DFT results

Q: What does r2SCAN+rVV10 give for CsGa(SeO4)2 (R-3)?
A: The ΔH_f is -1.29 eV atom⁻¹.

Q: What does r2SCAN give for the (211) facet of Nb4Co3NiSn4 (P-43m) (without spin polarization)?
A: The E_surf is 2.20 J m⁻².